Simulation summary

Calculations on one impact of a neutral 50 eV Ar atom on F/Si(100)-(2×1) (two F per dimer, one on each atom) (normal-incidence trajectory, lateral offset 1.28 Å from F (1.5 Å above top) and 1.26 Å from Si (at top), T = 0 K, depths from the top host atom (positive into the slab)) with r2SCAN molecular dynamics (remark: one trajectory, not a mean) yield a distance from the projectile to the nearest atom at 0.8 fs of 3.24 angstrom, a distance from the projectile to the nearest atom at 5 fs of 2.65 angstrom, a distance from the projectile to the nearest atom at 9.2 fs of 2.12 angstrom, a distance from the projectile to the nearest atom at 13.5 fs of 1.71 angstrom, a distance from the projectile to the nearest atom at 18.1 fs of 1.68 angstrom and a distance from the projectile to the nearest atom at 22.9 fs of 2.05 angstrom.